Simulation summary

r2SCAN+rVV10 run on Al0.62Zr0.24Mg0.14O1.55 glass (remark: a learned potential made the glass) finished: gravimetric density = 3.805 g/cm3, elastic modulus = 141 GPa, mean cation coordination number = 4.96, average nearest-neighbor bond length = 1.929 angstrom, E_form = -3.31 eV per atom
r2SCAN+rVV10 run on Si0.65Ba0.23Al0.12O1.71 glass (remark: a learned potential made the glass) finished: gravimetric density = 3.223 g/cm3, elastic modulus = 58.0 GPa, mean cation coordination number = 4.78, average nearest-neighbor bond length = 2.064 angstrom, E_form = -3.12 eV per atom
r2SCAN+rVV10 run on Pb0.45Nb0.27Zr0.2Bi0.08O1.65 glass (remark: a learned potential made the glass) finished: gravimetric density = 6.623 g/cm3, elastic modulus = 50.4 GPa, mean cation coordination number = 5.42, average nearest-neighbor bond length = 2.237 angstrom, E_form = -2.39 eV per atom
r2SCAN+rVV10 run on Ga0.5Sn0.29Zn0.21O1.54 glass (remark: a learned potential made the glass) finished: gravimetric density = 5.849 g/cm3, elastic modulus = 120 GPa, mean cation coordination number = 5.01, average nearest-neighbor bond length = 1.976 angstrom, E_form = -1.85 eV per atom
a learned potential run on amorphous Ge40Ga12Se48 finished: specific mass = 4.733 g/cm3, number of atoms per unit volume = 37.84 atoms/nm³, mean coordination number (MCN) = 3.192
r2SCAN+rVV10 run on amorphous Nb35Ta7Te58 oxide (remark: a learned potential made the glass) finished: gravimetric density = 5.382 g/cm3, elastic modulus = 64.5 GPa, mean cation coordination number = 4.73, average nearest-neighbor bond length = 1.964 angstrom, E_form = -1.91 eV per atom
a learned potential run on aluminum silicon oxynitride glass (Al0.61Si0.39O1.385N0.207) finished: specific mass = 2.749 g/cm3, number of atoms per unit volume = 81.79 atoms/nm³, mean cation coordination number = 4.218
r2SCAN+rVV10 run on ZnInGaOx glass (Zn:In:Ga = 57:25:18) (remark: a learned potential made the glass) finished: gravimetric density = 5.988 g/cm3, elastic modulus = 102 GPa, mean cation coordination number = 4.69, average nearest-neighbor bond length = 2.026 angstrom, E_form = -1.70 eV per atom